Calculated properties

DFT-r2SCAN gives Pb4Sn2S2TeSe3 in #38 (remark: doubtful: the cell and its end members may not have kept one structure) an E_mix (ref. Pb2SnSSe2 and Pb2SnSTe2, both I4/mmm) of 7.369 meV/atom.